First-principles data

Task: estimate the PBEsol ΔSCF on r2SCAN geometries result for the S–C complex (S$_\text{C}$–C$_\text{i}$) in cubic diamond (carbon) (charge +2, atom: S with 5 C at 1.67 to 1.76 Å, part of the defect) (remark: such values missed their lab check, which had only other elements; one k-point can split like atoms by about 0.3 eV).
Answer: core-level S 2p binding-energy shift (relative to S on C's site at charge +2) -0.96 eV

Q: What does PBEsol ΔSCF on r2SCAN geometries give for S on O's site next to S on O's site in monoclinic HfO2 (P21/c) (charge 0, on the O site with 3 Hf at 2.04 to 2.14 Å, atom: S with 5 Hf at 2.39 to 3.25 Å, 7 O at 2.72 to 3.02 Å and 1 S at 2.92 Å, part of the defect) (remark: such values missed their lab check, which had only other elements)?
A: The core-level S 2p binding-energy shift (relative to S on O's site at charge 0) is 0.08 eV.